Calculated properties

Task: estimate the DFT-r2SCAN result for B1 C2 V3 (Cmcm).
Answer: formation energy from the elements -0.67 eV atom⁻¹

Task: estimate the r²SCANh result for Be7 H20 Mg3 (P2_1).
Answer: formation energy from the elements -0.14 eV atom⁻¹

Task: estimate the r²SCAN+U result for Cr5 La5 O14 (C2).
Answer: formation energy from the elements -3.10 eV atom⁻¹

Q: What does r²SCAN+U give for Cu2ZnNiO5 (C2/m)?
A: The formation energy from the elements is -0.97 eV atom⁻¹.

Q: What does DFT-r2SCAN give for TiV2Ge (P42/mmc)?
A: The formation energy from the elements is -0.37 eV atom⁻¹.

Task: estimate the DFT-r2SCAN result for Al2 Mg1 O6 Ti1 (Pna2_1).
Answer: formation energy from the elements -3.25 eV atom⁻¹

Q: What does r²SCAN+U+rVV10 give for F3 Mn1 (I4_1/a)?
A: The formation energy from the elements is -2.73 eV atom⁻¹.
As measured, F3 Mn1 (C2/c) has a formation enthalpy of -2.83 eV/atom (298.15 K).

Q: What does DFT-HSE06 give for Al12 Na10 Ni7 O36 (C2/m)?
A: The formation energy from the elements is -2.15 eV atom⁻¹.

Task: estimate the DFT-r2SCAN result for O5 W1 Zn2 (I4_1/amd).
Answer: formation energy from the elements -1.82 eV atom⁻¹

Q: What does DFT-r2SCAN give for Mo3C2H (P-62m)?
A: The formation energy from the elements is 0.20 eV atom⁻¹.

Task: estimate the r²SCAN+U+rVV10 result for Mn(O2)(OH)2·2H2O (P21/c).
Answer: formation energy from the elements -1.08 eV atom⁻¹

Q: What does r²SCAN+U give for LaV3O6 (P21/c)?
A: The formation energy from the elements is -2.86 eV atom⁻¹.

Task: estimate the DFT-r2SCAN result for CaNb2S6 (P21/c).
Answer: formation energy from the elements -1.31 eV atom⁻¹

Q: What does DFT-r2SCAN give for Fe7 Hf2 Nb2 Rh1 (R3m)?
A: The formation energy from the elements is -0.19 eV atom⁻¹.

Q: What does DFT-r2SCAN give for Cu2 O3 Ru1 (P-1)?
A: The formation energy from the elements is -0.78 eV atom⁻¹.

Q: What does r²SCAN+U give for MoPO4 (P-1)?
A: The formation energy from the elements is -2.30 eV atom⁻¹.

Task: estimate the DFT-r2SCAN result for Al1 Bi2 Nd1 (I4_122).
Answer: formation energy from the elements -0.55 eV atom⁻¹

Q: What does r²SCAN+U give for Au1 F3 Mn1 (P1)?
A: The formation energy from the elements is -2.18 eV atom⁻¹.

Task: estimate the DFT-r2SCAN result for Mo1 O6 Zn3 (Pa-3).
Answer: formation energy from the elements -1.77 eV atom⁻¹

Q: What does r²SCAN+rVV10 give for Cs12Pb12B12Se37 (P1)?
A: The formation energy from the elements is -0.72 eV atom⁻¹.

Q: What does r²SCAN+U give for Cd2 Fe1 Mg1 O8 Sn2 (C2)?
A: The formation energy from the elements is -1.89 eV atom⁻¹.

Task: estimate the r²SCAN+rVV10 result for B1 C8 Rb1 (Pm).
Answer: formation energy from the elements -0.10 eV atom⁻¹

Task: estimate the DFT-r2SCAN result for C2 Co1 Y1 (Amm2).
Answer: formation energy from the elements -0.38 eV atom⁻¹

Q: What does DFT-r2SCAN give for Hf1 Sn3 Ta2 (Amm2)?
A: The formation energy from the elements is -0.08 eV atom⁻¹.